## HgIn4As4Se (R3m), under +1.5% shear between [0001] and [1-100]
DFT (r2SCAN) results
average nearest-neighbor distance: 2.623 angstrom
distance from arsenic to the closest atom in its first coordination shell: 2.572 angstrom
longest As–X distance (X = first-shell neighbor): 2.657 angstrom